formula; space group; system; method; remark; enthalpy of formation [eV/atom]
TaWRu4In2; R-3m, #166; 1 + 1 superlattice; r²SCAN+rVV10; doubtful: it includes the strain energy of another functional's geometry; -0.17